Simulation summary

cubic Ba$_4$LaSn$_3$O$_{12}$ (Im-3m, cubic), neutral Ba monovacancy, 40-atom simulation cell by GGA-PBEsol → average outward movement of the atoms coordinating the defect site 0.176 angstrom, maximum change in position of a host atom 0.202 angstrom
tetragonal PdCu$_2$(001) surface (I4/mmm, tetragonal), thickness t = 8.9 Å by LDA → electronic DOS in a window of about ±0.2 eV centered on the Fermi energy 0.338 states/eV per atom
RaGa2Br6 (R3), sheet, 2 layers by PET-MAD-S 1.6+D3(BJ) (machine-learned potential) → cleaving energy 0.20 J/m²
orthorhombic MoIn$_2$SbO$_8$ (Cmmm, orthorhombic), neutral O monovacancy (next to 2 In and 1 Sb), 24-atom simulation cell by r²SCAN (remark: not the ground state) → total magnetization of the cell 2 μB, largest on-site spin moment 0.559 μB
La2SiO5 (P21/c), Ca substituting for La (8-fold site), 1 in 8 by GGA-PBEsol → energy of substitution 3.88 eV
Al2SiS (I-42d) by HSE → electron band mass 0.34 m_e
hexagonal Ni$_3$N, neutral Ni monovacancy, supercell size: 24 atoms, chemical potential limit: N-rich by GGA-PBEsol → formation energy E$_f$ 0.91 eV
cubic VAl$_{12}$(001) surface (Im-3, cubic), thickness t = 11.3 Å by LDA (remark: doubtful: it includes the strain energy of another functional's geometry) → γ$_{surf}$ 1.26 J/m²
cubic MgScPtCu (F-43m, cubic), Ni-on-Pt substitution, site fraction 1/8 by GGA-PBEsol → energy of substitution 1.64 eV
tetragonal Ca$_3$PBr$_2$Cl (P4/mmm, tetragonal) by mBEEF → electron band mass 0.48 m_e
hexagonal Mg$_7$Ga$_4$ (P-6m2, hexagonal), Si-on-Ga substitution (11-fold site), site fraction 1/12 by LDA (remark: doubtful: the cell isn't fully relaxed) → electronic DOS in a window of about ±0.4 eV centered on the Fermi energy 0.298 states/eV per atom
orthorhombic Ca$_3$InNSb$_2$ (Immm, orthorhombic), neutral Sb-on-In antisite, 35-atom supercell, elemental reference states by r²SCAN → formation energy E$_f$ 0.68 eV
trigonal Mn$_2$GeI$_6$ (P-31m, trigonal), atomically thin sheet, 2-layer slab by HSEsol (remark: not the ground state) → EA 2.96 eV
trigonal Pt$_2$In$_3$ (P-3m1, trigonal), Mn-on-Pt substitution, site fraction 1/12 by SevenNet-l3i5 (machine-learned potential) → energy of substitution 1.57 eV
RbCl2 (I4/mmm) by r²SCAN+SOC → theoretical E$_{gap}$ 3.27 eV
tetragonal Ta$_2$Nb(100) surface (I4/mmm, tetragonal), thickness t = 8.2 Å by HISS+SOC → theoretical E$_{gap}$ 0.00 eV
monoclinic SrCuBiSe$_3$(010) surface (P2$_1$/m, monoclinic), thickness t = 6.1 Å by optB88-vdW → EA 3.90 eV
tetragonal ordered Hf$_{0.5}$Zr$_{0.25}$Ti$_{0.25}$N (P4/mmm, tetragonal), O-on-N substitution (next to 4 Hf and 2 Zr), site fraction 1/16 by r²SCAN → energy of substitution -1.02 eV
Mg4PtSi2 (R-3m) by r²SCAN → electronic DOS in a window of about ±0.4 eV centered on the Fermi energy 0.331 states/eV per atom
NbV2C2 (R-3m), (11-20) surface, 9.0 Å film by LDA → theoretical E$_{gap}$ 0.00 eV
trigonal Pd$_2$Si (P31m, trigonal), Re-on-Si substitution (site 2 of 2), site fraction 1/9 by PET-OMAD-S (machine-learned potential) → energy of substitution 3.83 eV
tetragonal La$_6$AgGa(100) surface (I4/mmm, tetragonal), thickness t = 5.3 Å by GGA-PBEsol → γ$_{surf}$ 0.81 J/m²
vacancy-ordered double perovskite Rb$_2$TiBr$_6$ by vdW-DF → average volume per atom 35.5 Å³/atom
orthorhombic W$_2$Si(010) surface (Fddd, orthorhombic), thickness t = 8.4 Å by r²SCAN+SOC → electron work function 4.30 eV